First-principles data

According to r²SCAN+rVV10, the reaction Ru(PhEt)(Et-chd) → Ru(PhEt)* + Et-chd* (Ru(PhEt)(Et-chd) = (1-ethyl-1,4-cyclohexadiene)(ethylbenzene)ruthenium) at a full inhibitor layer of (dimethylamino)trimethylsilane (bound by SiMe3(NMe2) → SiC5H14N* + ½ H2; 1.9 per nm²) on clean (0001) surface of ruthenium (slab cell with a surface area of 1.57 nm²) (remark: not checked against measurements; from a constrained structure, not a true saddle; the inhibitors move aside, over an unknown barrier) has an activation barrier (from the adsorbed state) of 2.81 eV. At the HSE06-D3(BJ)//r²SCAN+rVV10 level, the reaction Mo(PhEt)(PhEt·H)* + H2 → MoH(PhEt)* + PhEt·H2 on methylated amorphous SiO2 (a model of SiOCH), with 2.8 Si-CH3 and 1.4 OH per nm², carrying the product of O-H* + Mo(PhEt)2 → O-Mo(PhEt)(PhEt·H)* (slab cell with a surface area of 1.45 nm²) (remark: not checked against measurements; a lower path may exist; one patch of a glass that a learned potential made; the precursor's own reaction is doubtful; the slab may have a lower form) shows an activation barrier (from the adsorbed state) of 0.96 eV and a transition-state energy (relative to the separated reactants) of 0.87 eV. At the RPBE//r²SCAN+rVV10 level, the reaction C5H9O2* → C4H9* + CO2 at a full inhibitor layer of pivalic acid (bound by tBuCOOH → C5H9O2* + ½ H2; 3.4 per nm²) on clean (111) surface of copper (slab cell with a surface area of 1.48 nm²) (remark: r2SCAN+rVV10 missed its lab check on layers' densities and losses) shows an activation barrier of 3.31 eV and a reaction energy (to the separated products) of 0.39 eV. At the rev-vdW-DF2//r²SCAN+rVV10 level, the reaction [C6H5O3P]H* + MoCl5 → [C6H5O3P]MoCl4* + HCl at a full inhibitor layer of phenylphosphonic acid (bound by PhPO3H2 → PC6H6O3* + ½ H2; 4.5 per nm²) on bare TiN(100) (1.78 nm² cell) (remark: not checked against measurements; from a constrained structure, not a true saddle; the adsorbed precursor is ionized, so this holds only at about one per cell) shows an activation barrier (from the adsorbed state) of 3.61 eV. At the rev-vdW-DF2//r²SCAN+rVV10 level, the reaction MoO2(acac)* + H2 → (MoO2(acac)·H2)* (with its H-H bond parted) on hydroxylated monoclinic ZrO2(-111), with 4.5 bridging OH per nm², carrying the product of O-H* + MoO2(acac)2 → O-MoO2(acac)* + Hacac (slab cell with a surface area of 1.33 nm²) (remark: not checked against measurements; a lower path may exist) shows an activation barrier (from the adsorbed state) of 1.82 eV and a transition-state energy (relative to the separated reactants) of 1.68 eV. According to r²SCAN+rVV10, the reaction Ru(tmm)(CO)3 → RuC6H6O2* + CO* (Ru(tmm)(CO)3 = tricarbonyl(trimethylenemethane)ruthenium) on molybdenum (110) surface with an ordered (2×1) oxygen adlayer in three-fold hollows at half-monolayer coverage (slab cell with a surface area of 1.12 nm²) (remark: this method missed its lab check on barriers; a lower, reacted state exists) has an activation barrier (from the adsorbed state) of 0.55 eV. According to optB88-vdW//r²SCAN+rVV10, the reaction Si3H8 → SiH2(SiH3)* + SiH3* on bare Ge(100), with buckled dimers (p(2×2)) (1.28 nm² cell) (remark: r2SCAN+rVV10 missed its lab check on barriers; a lower path may exist) has an activation barrier (from the adsorbed state) of 0.93 eV and a transition-state energy (relative to the separated reactants) of 0.25 eV. According to rev-vdW-DF2//r²SCAN+rVV10, the reaction N-H* + Hf(NMe2)4 → N-Hf(NMe2)3* + HNMe2 (Hf(NMe2)4 = tetrakis(dimethylamido)hafnium) on θ-TaN(0001) surface with NH at full coverage in place of the next N layer (slab cell with a surface area of 0.89 nm²) (remark: r2SCAN+rVV10 missed its lab check on barriers; a structure isn't fully relaxed; crowded by its periodic images; its electronic state is in doubt) has an activation barrier (from the adsorbed state) of 0.96 eV.